Calculations on K2NaNbO4 (space group Amm2) with r2SCAN yield a formation energy of -2.21 eV per atom. Calculations on Al11Hf4Si (space group Pmmm) with r²SCAN+rVV10 yield a formation energy of -0.42 eV per atom. With r²SCAN+rVV10, we obtain for HfRb2Se3 (space group C2/m) a formation energy of -1.53 eV per atom. Calculations on Mg2GeO4 (magnesium orthogermanate) (space group P4_122) with HSE06 yield a formation energy of -2.40 eV per atom.